{"formula": "single Rh adatom at an Mn-substituted B-type step of Rh(111), with every second edge atom replaced by Mn", "xc": "transition-state theory on RPBE with PBEsol's prefactor", "remark": "the same calculation in r2SCAN+rVV10 missed its lab check on barriers; the adatom is metastable, as it's lower once it enters or rearranges the surface; the added element's arrangement is assumed; the prefactor is assumed, and may be tenfold off; only a scale, as the barrier is under 3 kT", "kex,down per path (T = 25 °C) [s⁻¹]": 1.9e+11, "kex,down per path (T = 100 °C) [s⁻¹]": 3.1e+11, "kex,down per path (T = 250 °C) [s⁻¹]": 5.4e+11, "kex,down per path (T = 400 °C) [s⁻¹]": 7.4e+11}
{"formula": "a single Cu adatom at an A step (with a square microfacet), with Sn in every second site of its edge, of Cu(111)", "xc": "transition-state theory on r2SCAN+rVV10", "remark": "this method missed its lab check on barriers; the adatom is metastable, as it's lower once it enters or rearranges the surface; the added element's arrangement is assumed; the prefactor is assumed, and may be tenfold off", "kex,down per path (T = 25 °C) [s⁻¹]": 3.2e+09, "kex,down per path (T = 100 °C) [s⁻¹]": 1.2e+10, "kex,down per path (T = 250 °C) [s⁻¹]": 5.1e+10}
{"formula": "Ru monomer at an A step (square microfacet) on Ni(111)", "xc": "transition-state theory on r2SCAN+rVV10 with RPBE's prefactor", "remark": "this method missed its lab check on barriers; the prefactor is assumed, and may be tenfold off", "kex,down per path (T = 25 °C) [s⁻¹]": 1.9e+09, "kex,down per path (T = 100 °C) [s⁻¹]": 7.7e+09, "kex,down per path (T = 250 °C) [s⁻¹]": 3.8e+10, "kex,down per path (T = 400 °C) [s⁻¹]": 9.4e+10}
{"formula": "stepped Mo(110) with a close-packed step and a single Mo adatom", "xc": "transition-state theory on RPBE with r2SCAN+rVV10's prefactor", "remark": "the same calculation in r2SCAN+rVV10 missed its lab check on barriers; the prefactor is assumed, and may be tenfold off", "kex,down per path (T = 25 °C) [s⁻¹]": 2.0, "kex,down per path (T = 100 °C) [s⁻¹]": 520, "kex,down per path (T = 250 °C) [s⁻¹]": 290000, "kex,down per path (T = 400 °C) [s⁻¹]": 9.6e+06}